When trigonal Dy$_{2}$GeI$_{2}$ [P$\bar{3}$m1, no. 164] is calculated with r²SCAN+rVV10, the shortest Dy–Ge bond length is 2.88 angstrom and the shortest Dy–I bond length is 3.14 angstrom.